Calculated properties

| compound | symmetry | case | functional | remark | result |
|---|---|---|---|---|---|
| Ni₄Co₂AuIn₃ | Pm, no. 6 | +0.75% biaxial strain in the (001) plane | hybrid DFT (HSE06) | - | calculated band gap Eg 0.00 eV |
| HfCo4Ga3 | I4/mmm | - | mBEEF | - | density of states N(E) averaged over approximately EF ± 0.2 eV 0.543 states/eV per atom |
| Ga2Al2As3Sb | R3m | - | DFT-PBEsol | without LO-TO splitting | maximum zone-center phonon frequency (no LO-TO splitting) 365 cm⁻¹ |
| Zr2MoGe2 | P4/mbm | +3% biaxial strain in the (100) plane, other dimensions held | MACE-MPA-0 (machine-learned potential) | - | strain energy Es 21.68 meV atom⁻¹; average in-plane stress (tensile positive) 6.874 GPa |
| Hf3Fe | P4/mmm | - | LAK | - | total magnetic moment per atom 0.13 Bohr magnetons per atom |
| Li₄CrFe₃O₈ | P2/m, no. 10 | -2.4% biaxial strain in the (001) plane, other dimensions held | DFT-PBEsol | doubtful | strain energy Es 13.78 meV atom⁻¹; average in-plane stress (tensile positive) -11.07 GPa |
| Pd₃In | Pm3̄m, no. 221 | - | DFT-PBEsol | - | B0 173 GPa |
| Cd₂GeSe₄ | I4̄, no. 82 | - | DFT-PBEsol | - | volume 25.9 A^3/atom |
| C5H5Cl3Ti | P21/m | at 1 GPa | HSE06+D3(BJ) | - | calculated band gap Eg 3.77 eV |
| NiAg₂Cu₄ | R3m, no. 160 | - | DFT-PBEsol | - | density of states N(E) averaged over approximately EF ± 0.2 eV 0.453 states/eV per atom; spin polarisation of the electronic states near the Fermi level -9.04 % |
| Ti2ZrSnS8 | P2/m | - | hybrid DFT (HSE06) | - | calculated lowest direct bandgap 1.200 eV |
| CdN₄H₈Cl₂ | C2/m, no. 12 | - | DFT (r2SCAN) | - | volume 10.3 A^3/atom |
| Co₃Ni | P6₃/mmc, no. 194 | - | OFR2 | - | total magnetic moment per atom 1.40 Bohr magnetons per atom |
| ordered Hf₀.₅Zr₀.₂₅Ti₀.₂₅N | C2/m, no. 12 | -3% biaxial strain in the (100) plane | DFT-PBEsol | - | calculated band gap Eg 0.00 eV |
| Ti₂Fe₃Al | P4/mmm, no. 123 | on the lattice of V2Fe3Al | WC | doubtful: the average over energy may be far from the value at the Fermi level itself, and can even change the other way | density of states N(E) averaged over approximately EF ± 0.2 eV 0.857 states/eV per atom |
| SrGe₂Te₃ | P3̄m1, no. 164 | - | HSE12 | - | volume 30.1 A^3/atom |